Calculations on Y6Pd2LiAg3 in I4mm with DFT (LDA) (remark: doubtful: it includes the strain energy of another functional's geometry) yield an energy of mixing from Y3PdAg2 and Y3PdLi2 in the P4/mmm structure of -15.11 meV/atom.
Calculations on Y₆Pd₂Li₃Ag in No. 107 with DFT (LDA) (remark: doubtful: it includes the strain energy of another functional's geometry) yield an energy of mixing from Y3PdAg2 and Y3PdLi2 in the P4/mmm structure of -14.16 meV/atom.
Calculations on Y₃PdLiAg in No. 139 with optB88-vdW (remark: doubtful: it includes the strain energy of another functional's geometry) yield an energy of mixing from Y3PdAg2 and Y3PdLi2 in the P4/mmm structure of -11.40 meV/atom.